Computed values

formula & system & method & remark & result \\
\hline
β-ZrF4(100) with one added ZrF4 unit & reaction Zr(OH)* + 3 F* → ZrF3(OH)(g) at the added Zr atom (originally bonded to 6 F), A = 1.54 nm² per surface cell & ωB97M-V//r2SCAN+rVV10 & not checked against measurements & energy required for desorption of the etch product 2.30 eV \\
aqueous Si(OH)2F-OSi(OH)3 + HF2⁻ reaction (Si–O cleavage, SiO2 cluster model) & 4 additional explicit H₂O, etchant at 1 mol L⁻¹, associative reaction path & LC-ωPBE-D3(BJ)/SMD//B3LYP-D4 & this method missed its lab check & ΔG of the reactant complex vs. separated reactants (25 °C) -4.7 kJ/mol; ΔG_TS1 referenced to the separate reactants (Si–F bond making and H transfer, T = 25 °C) 22.6 kJ/mol; Gibbs free energy of the intermediate (adduct) relative to the separated reactants at 25 °C 4.5 kJ/mol; ΔGPC relative to isolated reactants (T = 25 °C) -5.7 kJ/mol \\
(2×1)-reconstructed Si(100) surface with one Si–OH and one Si–H per dimer, all Si–OH on the same side of the row & Cl atom (bonded to Sn; Cl-Sn 2.34 Å) of intact adsorbed SnCl4, coverage = 0.85/nm2 & PBEsol ΔSCF on r2SCAN+rVV10 geometries & not checked against measurements; the surface is metastable, as it has a lower form; at best metastable, as a reacted form is lower; less sure, as electrons probably drifted into a level that the hole pulls down & Cl 2p3/2 binding energy shift relative to Cl bonded to Sn in gas-phase SnCl4 -2.90 eV \\
amorphous ternary oxide containing indium and zinc in a mole ratio of 1 to 5 & O atom (bonded to 1 In and 3 Zn; 3.24 Å from the defect) at an O vacancy holding one H (charge +1; as H on metal; the missing O was bonded to 1 In and 3 Zn; nearest metals In at 2.0 Å, Zn at 2.1 Å, Zn at 2.3 Å, Zn at 3.1 Å and Zn at 3.2 Å) & HSE06 on r2SCAN geometries & such values missed their lab check; a learned potential made the glass & ¹⁷O quadrupole coupling constant (C_Q) 2.93 MHz \\
amorphous In-Ga-Zn oxide (In:Ga:Zn = 1:3:6) & In atom (bonded to 5 O; 2.91 Å from the defect) at interstitial H (charge +1; as a hydroxyl; nearest metals Zn at 2.3 Å, Zn at 2.4 Å, Zn at 2.8 Å, Zn at 2.9 Å and In at 2.9 Å) & r²SCAN & not checked against measurements; a learned potential made the glass; without the cell's charged background, about 0.2 eV higher per unit of positive charge; with the core hole its sign may differ & initial-state ΔBE(In 1s) vs. the In mean in the defect-free film -0.17 eV; change in the atom's initial-state In 1s binding energy on introducing the defect 0.13 eV \\
freestanding HfO2 membrane with (101) faces and 5 cation layers, derived from the tetragonal P42/nmc polymorph & reference cell for hkl: 3.6 × 3.6 × 5.2 Å, adsorbate loading per face: 2 H2O per 45 Å² & LDA on r2SCAN+rVV10 geometries & the same calculation in r2SCAN+rVV10 missed its lab check; the bare film is only metastable; it may have no barrier to the lower form; only metastable & total-energy change on adsorption per H2O added to the pristine slab (negative if stabilizing) -1.881 eV \\
decomposition of CH3CH2I* to CH3CHI* + H* over Mo(110) in the presence of coadsorbed cyclopentadienyl (Cp) at 2.3 nm⁻² & lateral cell area: 1.75 nm² & optB88-vdW//rev-vdW-DF2 & the same calculation in rev-vdW-DF2 missed its lab check on clean surfaces' barriers; only an estimate, as no saddle converged; a reactant or product has no intact minimum; further bonds break past the saddle & reaction barrier measured from the adsorbed reactant 0.41 eV \\
amorphous In-Ga-Zn oxide (In:Ga:Zn = 1:2:1) & Ga atom (with a share of the trapped electrons; neighbours O at 1.86, 1.98 and 1.99 Å; nearest metal Zn at 2.36 Å; 3.17 Å from the defect) at interstitial H (charge -1; as a hydroxyl; nearest metals Zn at 2.2 Å, Ga at 2.2 Å, In at 2.7 Å, Zn at 2.8 Å and Ga at 3.1 Å) & r2SCAN ΔSCF & not checked against measurements; a learned potential made the glass; metals trap two of the electrons, and in HSE06 such forms are almost never as stable as charge +1; without the cell's charged background, about 0.2 eV higher per unit of positive charge & core-electron binding energy shift ΔCEBE of Ga 2p from the Ga mean in the defect-free film -0.61 eV \\
Ti at the Σ3 (112)[1-10] symmetric tilt grain boundary (coherent twin) in bcc W & substituting for W, 1.36 solute atoms per nm² & r2SCAN + Landauer transport & this method missed its lab check on pure metals' clean boundaries; the solute hardly binds there; the solute's site lies off the boundary plane; the functionals differ widely on the added resistance; may not be converged & solute-induced increase in specific grain boundary resistance 0.087 fΩ m²; RA product 1.08 fΩ m²; mean electron reflection probability 47.6 %; Landauer conductance divided by cross-sectional area 0.4393 ×10¹⁵ S/m² \\
aqueous-phase reaction of HF2⁻ with SiH2(SiH3)-SiH3 (Si cluster model) that breaks the Si-Si bond & no additional explicit waters, 1 M etchant, associative pathway & DLPNO-CCSD(T)/CBS//B3LYP-D4 plus ωB97M-V/SMD solvation & this method missed its lab check; the change with temperature is unreliable; with so few waters the barrier may be far off & log10 k (Eyring, per bond, k in s⁻¹, 80 °C, 1 M etchant) -0.2 \\
a free-standing (100) film of 6 cation layers cut from polar orthorhombic (Pca21) ZrO2 & polar axis c, 1×2 cell, bare, doped with 1 N for O and 1 F for O per 51 Å² cell, dopants in the second cation layer & r2SCAN+rVV10 & not checked against measurements; the doped film is only metastable; the k-mesh can miss a band edge & ionization potential (IP) at the face nearest the dopants 7.20 eV; ionisation potential of the surface furthest from the dopants 7.53 eV; depth of the conduction band minimum below the vacuum level of the face near the dopants 3.53 eV; electron affinity of the far surface 3.86 eV; calculated E_gap (counting any surface states) 3.67 eV \\
AlN(10-10) with each topmost Al capped by one NH2 and each topmost N by one H & etch step *Al + *NH2 + HCl(g) + H2O(g) → *Al-Cl + H2O(g) + NH3(g) (HCl turning NH2 into NH3, with H2O as the proton's relay), 0.93 nm² slab model & r2SCAN+rVV10 & - & equilibrium length of the product's new Al-Cl bond 2.18 Å \\